Simulation summary

## h-BN, N(B)-V(B) pair, at the measured lattice, charge 0, spin 1/2, about Cs symmetry, nucleus: B with 3 N at 1.39 to 1.49 Å, 1.39 Å from the atom with the most spin
HSE06 results
remark: in a test radical the isotropic part was over 25% off the all-electron value
isotropic ¹¹B hyperfine coupling constant: 9.27 MHz
¹¹B anisotropic hyperfine constant b (A∥ = a + 2b): 5.98 MHz